| Crystal | Symmetry | Functional | Remark | Result |
|---|---|---|---|---|
| monoclinic BaCs₂I₄ | #5 | diffusion Monte Carlo on cohesion (with LDA's fixed nodes) | - | cohesive energy by diffusion Monte Carlo 3.17 eV per atom |
| tetragonal cupric oxide (CuO) | #131 | r2SCAN+U | not an altermagnet | spin polarisation of a current along its best direction 0.00 %; largest altermagnetic splitting 0.00 eV; mean altermagnetic splitting 0.000 eV |
| Ti3CdC2 | P63/mmc | r2SCAN | - | net moment 0.00 μB/atom |
| hexagonal Fe₁₁O₁₆ | #186 | r2SCAN+U | - | net moment 0.52 μB/atom |
| Ga4AlAs5 | I-4m2 | r2SCAN | - | shear modulus 47 GPa; Young's modulus 117 GPa |
| cubic MoHf | #221 | r2SCAN | - | net moment 0.00 μB/atom |
| monoclinic V₂MgCuO₆ | #13 | r2SCAN+U | the magnetic order is undecided | largest atomic moment 1.08 μB; magnetisation 0.11 T; lead of parallel spins over the best other order 0.0 meV per magnetic atom |
| K2Nb3VO11 | P1 | r2SCAN | - | density 4.67 g/cm³; energy above competing phases 48 meV/atom; cohesive energy 6.06 eV/atom |
| monoclinic ordered AgTe₀.₅S₁.₅ | #9 | r2SCAN | - | electronic permittivity by r2SCAN 8.96 |
| orthorhombic VAcO₃ | #74 | r2SCAN+U | - | calculated least direct gap 1.32 eV |
| LiTl2CuSiTe4 | C222 | r2SCAN+rVV10 | - | volume 28.0 Å³/atom |
| monoclinic MoGa₂O₅ | #15 | r2SCAN | - | calculated band gap 0.00 eV |